* Fe5Al6 (space group Immm), no spin: r2SCAN volume 12.4 Å³/atom
* Sc3Se4 (space group R-3m): r2SCAN magnetic moment 0.00 μB/atom
* Ho4MgS7 (space group Cm): r2SCAN+rVV10 bulk modulus 83 GPa
* zinc thioindate (ZnIn2S4) (space group R3m): HSE06 computed band gap 1.08 eV [measured: ZnIn2S4 (phase not stated): band gap = 2.6 eV (single crystal, photoelectric measurements)]